Formula & Symmetry & Theory & Site magnetic moment (max.) [μ_B] & Saturation magnetic polarisation J_s [T] & Magnitude of the spin polarization at the Fermi level [%] & Energy by which FM order is favored over the best competing order [meV per magnetic atom] \\
\hline
AlGd2Ge2 & P4/mbm & r²SCAN & 7.13 & 0.00 & 0.0 & -36 \\